When Na2MnGeO4 in Pc is calculated with r2SCAN+U and HSE06 (remark: signs depend on the cell's orientation), the piezoelectric charge constant (d31) is -0.4 pC/N, the piezoelectric charge constant (d32) is 0.2 pC/N, the piezoelectric charge constant (d33) is 0.1 pC/N and the piezoelectric charge constant (d35) is 8.5 pC/N.
We ran r2SCAN on Sr2TaN3 in Cmc21 (remark: signs depend on the cell's orientation) and found that its piezoelectric charge constant (d15) is 4.3 pC/N, its piezoelectric charge constant (d24) is 2.1 pC/N, its piezoelectric charge constant (d31) is 6.7 pC/N, its piezoelectric charge constant (d32) is 10.5 pC/N and its piezoelectric charge constant (d33) is -21.7 pC/N.
We ran r2SCAN+rVV10 and r2SCAN on Mg2Sn2AsP3 in C2 (remark: signs depend on the cell's orientation) and found that its piezoelectric charge constant (d34) is 2.3 pC/N and its piezoelectric charge constant (d36) is 1.8 pC/N.
When Mg3Si9B36C in R3m is calculated with r2SCAN (remark: signs depend on the cell's orientation), the piezoelectric charge constant (d15) is -2.7 pC/N, the piezoelectric charge constant (d22) is -0.1 pC/N, the piezoelectric charge constant (d31) is 0.3 pC/N and the piezoelectric charge constant (d33) is -3.1 pC/N.